Computed values

Sn$_{5}$GeS$_{6}$, 2D sheet | WC (remark: doubtful) | E$_{vac}$ − E$_{VBM}$: 4.5 eV